DFT results

Li3MoF6 in No. 14 / r2SCAN+U / density 3.66 g/cm³ / energy above competing phases 19 meV/atom